Q: What does r2SCAN give for orthorhombic SrAg<sub>2</sub>In<sub>5</sub> (space group Immm)?
A: The absorption of a small sphere in water (400 to 700 nm) is 12 μm²/μm³ and the absorption of a small sphere in water (700 to 1350 nm) is 2.5 μm²/μm³.

Task: estimate the r2SCAN result for monoclinic Ca<sub>2</sub>PdGa<sub>6</sub> (space group C2/m).
Answer: interband ε2 (3 eV) 14 and interband ε2 (5 eV) 5.9

Task: estimate the r2SCAN result for trigonal Ni<sub>3</sub>Zn<sub>2</sub>Ga (space group P-3m1).
Answer: wavelength (dip in reflectance) 400 nm and reflectance (dip in reflectance) 24 %

Task: estimate the r²SCAN+rVV10 result for Fr2Pd3US6 (space group Fmmm).
Answer: site moments (U) 1.80 μB

Q: What does r²SCAN + spin-orbit coupling give for 2D layered perovskite Cs<sub>3</sub>Sb<sub>2</sub>I<sub>9</sub>?
A: The valence spin splitting is 0.00 meV, the valence spin splitting coefficient α is 0.00 eV Å, the conduction spin splitting is 0.00 meV and the conduction spin splitting coefficient α is 0.00 eV Å.

Q: What does r2SCAN give for K2Li14Zr3O14 (space group Immm)?
A: The hole mass (along a) is 1.1 m_e, the hole mass (along b) is 11 m_e and the hole mass (along c) is 15 m_e.

Task: estimate the r2SCAN result for tetragonal Ca<sub>2</sub>Rh<sub>3</sub>IrAs<sub>4</sub> (space group P-4m2).
Answer: theoretical band gap 0.00 eV

Q: What does r²SCAN+rVV10 give for tetragonal Cs<sub>2</sub>PuI<sub>5</sub>Cl (space group I4mm)?
A: The effective density of valence states at 300 K is 6.4e+19 per cm³, the distance to the next valence band of its spin is 0.03 eV and the distance to the valence top of the other spin is 0.14 eV.